B2GP-PLYP-D3(BJ)//ωB97X-D3(BJ) predicts that the fragmentation of gaseous (CF3CO)2O into CF3C(O)OCO and CF3⁻ upon electron capture (parent molecule: trifluoroacetic anhydride) (remark: not checked against measurements) has a thermochemical threshold energy at 0 K of 1.99 eV. B2GP-PLYP-D3(BJ)//ωB97X-D3(BJ) gives the gas-phase dissociative electron attachment e⁻ + ZrCl4(NHMe2) → ZrCl3(NHMe2)⁻ + Cl (remark: not checked against measurements; a ground state's spin is unsure) a thermochemical threshold energy at 0 K of 4.10 eV. r2SCAN-D4//ωB97X-D3(BJ) gives the gas-phase ion-pair formation e⁻ + InBr3(PMe3) → InBr3⁻ + PMe3⁺ + e⁻ (remark: not checked against measurements) a thermochemical threshold energy at 0 K of 6.46 eV. ωB97M-V//ωB97X-D3(BJ) predicts that the gas-phase dissociative electron attachment e⁻ + TaH4 → TaH3 + H⁻ (remark: not checked against measurements) has a thermochemical threshold energy at 0 K of 2.29 eV. r2SCAN-D4//ωB97X-D3(BJ) gives the C2H4⁺ + HfCl4 + 2e⁻ fragmentation channel of gas-phase HfCl4(C2H4) under electron impact (remark: not checked against measurements) a thermochemical threshold energy at 0 K of 10.34 eV. PBE0-D3(BJ)//ωB97X-D3(BJ) predicts that the gas-phase dissociative electron attachment e⁻ + CF2=CFCH=CH2 → C2F3⁻ + C2H3 (parent molecule: 1,1,2-trifluoro-1,3-butadiene) (remark: not checked against measurements) has a thermochemical threshold energy at 0 K of 3.14 eV. B2GP-PLYP-D3(BJ)//ωB97X-D3(BJ) predicts that the gas-phase dissociative ionization e⁻ + MnS → Mn + S⁺ + 2 e⁻ (remark: not checked against measurements) has a thermochemical threshold energy at 0 K of 12.92 eV. r2SCAN-D4//ωB97X-D3(BJ) gives the gas-phase dissociative ionization e⁻ + CMe → C⁺ + CH3 + 2 e⁻ (remark: not checked against measurements) a thermochemical threshold energy at 0 K of 15.31 eV. r2SCAN-D4//ωB97X-D3(BJ) predicts that the gas-phase dissociative electron attachment e⁻ + Hf(NHMe)4 → Hf(NHMe)3 + NHMe⁻ (remark: not checked against measurements) has a thermochemical threshold energy at 0 K of 3.76 eV. PBE0-D3(BJ)//ωB97X-D3(BJ) predicts that dissociative ionization of gas-phase GaH2I by electron impact to give GaH2⁺ + I + 2e⁻ (remark: not checked against measurements) has a thermochemical threshold energy at 0 K of 10.33 eV. B2GP-PLYP-D3(BJ)//ωB97X-D3(BJ) gives the dipolar dissociation (DD) channel e⁻ + YCl2(NCO) → [NCO]⁻ + [YCl2]⁺ + e⁻ (gas phase) (remark: not checked against measurements) a thermochemical threshold energy at 0 K of 8.41 eV. B2GP-PLYP-D3(BJ)//ωB97X-D3(BJ) gives the gas-phase dissociative ionization e⁻ + Ru(allyl)Br(CO) → Ru(allyl)Br + CO⁺ + 2 e⁻ (remark: not checked against measurements) a thermochemical threshold energy at 0 K of 16.40 eV. B2GP-PLYP-D3(BJ)//ωB97X-D3(BJ) predicts that the gas-phase dissociative ionization e⁻ + MoCp(CO)(NO) → MoCp(CO) + NO⁺ + 2 e⁻ (remark: not checked against measurements; a ground state's spin is unsure; spin-contaminated) has a thermochemical threshold energy at 0 K of 13.24 eV. ωB97M-V//ωB97X-D3(BJ) predicts that the gas-phase dissociative electron attachment e⁻ + Se(iPr)2 → Se(iPr)⁻ + iPr (remark: not checked against measurements) has a thermochemical threshold energy at 0 K of 0.69 eV. r2SCAN-D4//ωB97X-D3(BJ) predicts that dissociative ionization of gas-phase CHFI by electron impact to give CHI⁺ + F + 2e⁻ (remark: not checked against measurements) has a thermochemical threshold energy at 0 K of 13.51 eV. PBE0-D3(BJ)//ωB97X-D3(BJ) predicts that the gas-phase ion-pair formation e⁻ + Si(SiH3)Cl2 → SiCl2⁻ + SiH3⁺ + e⁻ (remark: not checked against measurements) has a thermochemical threshold energy at 0 K of 8.62 eV. B2GP-PLYP-D3(BJ)//ωB97X-D3(BJ) predicts that dissociative ionization of gas-phase PtF2 by electron impact to give PtF⁺ + F + 2e⁻ (remark: not checked against measurements; a ground state's spin is unsure) has a thermochemical threshold energy at 0 K of 14.40 eV. ωB97M-V//ωB97X-D3(BJ) gives the gas-phase dissociative electron attachment e⁻ + WCl2(NH2) → WCl(NH2)⁻ + Cl (remark: not checked against measurements) a thermochemical threshold energy at 0 K of 3.27 eV. CCSD(T)//ωB97X-D3(BJ) gives the fragmentation of gaseous SbH2(NH2) into SbH2 and NH2⁻ upon electron capture (remark: not checked against measurements) a thermochemical threshold energy at 0 K of 1.82 eV. r2SCAN-D4//ωB97X-D3(BJ) gives the gas-phase dissociative ionization e⁻ + c-C4H3F5 → C4H2F5⁺ (SMILES FC1[CH]C(F)(F)C1(F)F) (rearranged) + H + 2 e⁻ (parent molecule: 1,1,2,2,3-pentafluorocyclobutane) a thermochemical threshold energy at 0 K of 12.09 eV. PBE0-D3(BJ)//ωB97X-D3(BJ) predicts that the gas-phase dissociative ionization e⁻ + Ga(OiPr)2 → Ga(OiPr)⁺ + OiPr + 2 e⁻ (remark: not checked against measurements) has a thermochemical threshold energy at 0 K of 10.21 eV. PBE0-D3(BJ)//ωB97X-D3(BJ) predicts that the gas-phase dissociative ionization e⁻ + CH2NMe2 → NMe2 + CH2⁺ + 2 e⁻ (parent molecule: dimethylaminomethyl radical) (remark: not checked against measurements) has a thermochemical threshold energy at 0 K of 14.54 eV. PBE0-D3(BJ)//ωB97X-D3(BJ) predicts that the gas-phase dissociative electron attachment e⁻ + Mo(NMe2)4 → Mo(NMe2)3⁻ + NMe2 (remark: not checked against measurements) has a thermochemical threshold energy at 0 K of 2.64 eV. ωB97M-V//ωB97X-D3(BJ) gives the gas-phase dissociative electron attachment e⁻ + GeEtCl2 → GeEtCl + Cl⁻ (remark: not checked against measurements) a thermochemical threshold energy at 0 K of -0.94 eV. B2GP-PLYP-D3(BJ)//ωB97X-D3(BJ) predicts that the gas-phase dissociative electron attachment e⁻ + SiMe2(OH)2 → SiMe(OH)2⁻ + CH3 (remark: not checked against measurements) has a thermochemical threshold energy at 0 K of 2.99 eV. r2SCAN-D4//ωB97X-D3(BJ) predicts that the gas-phase dissociative ionization e⁻ + CH2SiH3 → SiH3 + CH2⁺ + 2 e⁻ (parent molecule: silylmethyl radical) (remark: not checked against measurements) has a thermochemical threshold energy at 0 K of 14.57 eV. PBE0-D3(BJ)//ωB97X-D3(BJ) predicts that the gas-phase ion-pair formation e⁻ + SnHBr3 → SnBr3⁺ + H⁻ + e⁻ (remark: not checked against measurements) has a thermochemical threshold energy at 0 K of 10.34 eV. r2SCAN-D4//ωB97X-D3(BJ) predicts that the gas-phase dissociative electron attachment e⁻ + InMe2(NMe2) → InMe(NMe2) + CH3⁻ (remark: not checked against measurements) has a thermochemical threshold energy at 0 K of 2.57 eV. ωB97M-V//ωB97X-D3(BJ) predicts that the gas-phase DEA reaction TaF(OH) + e⁻ → Ta(OH)⁻ + F (remark: not checked against measurements; a ground state's spin is unsure) has a thermochemical threshold energy at 0 K of 6.10 eV. ωB97M-V//ωB97X-D3(BJ) predicts that the gas-phase dissociative electron attachment e⁻ + SiBr(OMe) → Si(OMe) + Br⁻ (remark: not checked against measurements) has a thermochemical threshold energy at 0 K of 0.74 eV. PBE0-D3(BJ)//ωB97X-D3(BJ) gives the gas-phase dissociative electron attachment e⁻ + SiCl3I → SiCl3⁻ + I (remark: not checked against measurements) a thermochemical threshold energy at 0 K of 0.26 eV. PBE0-D3(BJ)//ωB97X-D3(BJ) predicts that the reaction PH2F(g) + e⁻ → PH2⁺(g) + F⁻(g) + e⁻ (remark: not checked against measurements) has a thermochemical threshold energy at 0 K of 11.36 eV.